Calculated properties

Calculations on gaseous Mg(OH)(OtBu) (name: (tert-butoxo)(hydroxo)magnesium) with CCSD(T)//ωB97X-D3(BJ) (remark: not checked against measurements) yield a vertical ionisation energy (VIE) of 9.46 eV, an AIE of 8.96 eV, an EA_ad of 0.38 eV and a VDE of the anion of 1.21 eV.
With PBEsol, we obtain for a (001) superlattice of perovskite SrTiO3 and SrZrO3 (3 and 1 cation planes in turn, stress-free, space group Pc, pseudocubic axes a ≤ b) (remark: not checked against measurements; omits the quantum motion that keeps real SrTiO3 non-polar) a site-averaged Ti polar displacement δ<sub>a</sub> of 0.094 Å, a mean Ti polar displacement along the b axis of 0.094 Å and an average c-axis polar displacement of titanium atoms of 0.009 Å.
Calculations on the second transition state in the aqueous cleavage of the Ge-Ge bond of GeH2(GeH3)-GeH3 (a cluster model of germanium) by OH⁻ (6 further explicit waters, etchant at 1 mol/L, direct path with no adduct; at this point: H transfer) with B3LYP-D4/C-PCM yield a Ge–Ge distance to the leaving group of 4.243 Å and an imaginary frequency magnitude of 1288 cm^-1.
With PBEsol on HSE06 geometries, we obtain for interstitial H (charge 0; spin moment 1 μB; 0.9 Å into the amorphous SiO2 from the interface; nearest its centre are H at 0.0 Å, Si at 1.5 Å and O at 2.4 Å) in a stack of film of SiO<sub>2</sub> on (001) Si<sub>0.75</sub>Ge<sub>0.25</sub> fully strained to Si (remark: atoms' shifts narrowly missed their lab check; one small model of the interface; the alloy is an ordered stand-in) a change in initial-state Si 2p binding energy caused by the defect at one atom 1.5 Å from its centre of -0.09 eV, an initial-state contribution to the defect-induced O 1s binding-energy shift ΔE<sub>B</sub>, averaged over 2 atoms at a distance of 2.4 Å from the defect center of 0.00 eV, an initial-state contribution to the defect-induced O 1s binding-energy shift ΔE<sub>B</sub>, averaged over 3 atoms at a distance of 2.6 Å from the defect center of -0.01 eV, a change in initial-state Si 2p binding energy caused by the defect at one atom 2.6 Å from its centre of 0.06 eV, a change in initial-state Si 2p binding energy caused by the defect at one atom 2.7 Å from its centre of 0.01 eV and an initial-state O 1s core-level shift (CLS) in binding energy due to the defect for a single atom at 2.7 Å from its centre (lower in value of 2 inequivalent sites there) of 0.00 eV.
With HSE06, we obtain for a complex of a Ge-on-Al substitution and a Hf-on-Al substitution in aluminum nitride (charge +1, spin 1/2, about C1 symmetry, nucleus: Al with 4 N at 1.88 to 1.89 Å, 3.16 Å from the atom with the most spin) (remark: this charge is never the stable one; the isotropic part lacks core polarization) an isotropic ²⁷Al HFCC of 28.5 MHz and a ²⁷Al dipolar hyperfine coupling b (A<sub>∥</sub> = a<sub>iso</sub> + 2b) of 1.96 MHz.
Calculations on the transition state for conversion of Sn(CH<sub>3</sub>)(OH)<sub>3</sub> and H<sub>2</sub>O into Sn(OH)<sub>4</sub> and CH<sub>4</sub> by homogeneous vapor-phase protonolysis (on the singlet surface) with ωB97X-D3(BJ) yield a d(H–C) of the forming bond of 1.37 Å and a MBO(H···C) for the bond being formed of 0.49.
With RPBE+D4, we obtain for interfacial Ti replacing Al in the CSL-matched interface of Al<sub>3</sub>Sc(111) with a two-layer graphene stack (1 solute per 0.87 nm², 3:16 surface-cell coincidence, twist 30°, graphene strain 1.8% and 1.8%) (remark: the same calculation in r2SCAN missed its lab check; an idealized interface, with no sites tried inside the graphene) a Rice-Wang change in cleavage work per impurity atom (negative when embrittling), impurity left on the Al<sub>3</sub>Sc side of the cleaved interface of 0.02 eV.
Calculations on a surface O atom (bonded to 2 Hf, and to C of the adsorbate; accepting an H bond from O; 0.3 Å below the adsorbate-free surface's top heavy atom) beside intact adsorbed CO2 on aminated monoclinic HfO2(001), with 3.8 bridging NH2 and 3.8 bridging OH per nm² (coverage 0.95 per nm²) with r2SCAN ΔSCF on r2SCAN+rVV10 geometries (remark: its lab check passed, but had no case like this; the surface is metastable, as it has a lower form; at best metastable, as a reacted form is lower) yield an E<sub>B</sub>(O 1s) (adsorbate-free surface E<sub>vac</sub> = 0, calibrated to one experimental line) of 536.15 eV, a ΔE<sub>B</sub>(O 1s) relative to the substrate line of 1.44 eV, an O 1s core-level shift excluding final-state screening, relative to the same line of the substrate of 0.88 eV and a final-state (screening) contribution to the O 1s binding energy shift from the substrate line of 0.56 eV.
Calculations on the aqueous oxidation of the Si-Si bond of SiH(OH)-SiH2 in the ring SiH(OH)(SiH2)3 (a cluster model of amorphous silicon) by H2O2 (3 further explicit waters, etchant at 1 mol/L, multistep oxidation) with r2SCAN-D4/SMD//B3LYP-D4 (remark: this method missed its lab check) yield a largest free energy barrier at 25 °C measured from the reactants or any preceding minimum of 44.5 kJ/mol and a log₁₀(k<sub>TST</sub>/s⁻¹) per bond (25 °C, [etchant] = 1 M) of 5.0.
Calculations on the reaction CH3OH* → CH2OH* + H* on Mo(321) precovered with 1.2 C6H6 per nm² (1.67 nm² cell) with rev-vdW-DF2 (remark: this method missed its lab check on clean surfaces' barriers; the clean surface's cell may differ in width) yield a ΔE<sub>a</sub>,app (covered − clean), with gas-phase reference states of 0.03 eV.
With PBE0-D3(BJ)/SMD//B3LYP-D4, we obtain for the reaction in which HF<sub>2</sub>⁻, accompanied by NH<sub>4</sub>⁺, splits the Si–N bond of the silicon nitride model fragment Si(NHSiH<sub>3</sub>)(NH<sub>2</sub>)<sub>2</sub>-NHSiH<sub>3</sub> in an aqueous medium (3 additional explicit water molecules, 1 M preassociated etchant, alternative associative pathway, not the lowest path found) (remark: this method missed its lab check; ωB97M-V's Si-N barriers are far below those from measured etch rates) a largest free energy barrier at 25 °C measured from the reactants or any preceding minimum of 49.8 kJ/mol.
With HSE06, we obtain for interstitial Br in hexagonal La2O3 (P-3m1) (in the lowest form on its migration path) (remark: not checked against measurements) a charge-state +1 relaxation volume, Fermi level pinned to the valence band edge of 37.0 Å^3 and a defect relaxation volume in charge state +1 at E<sub>F</sub> = E<sub>CBM</sub> of 37.9 Å^3.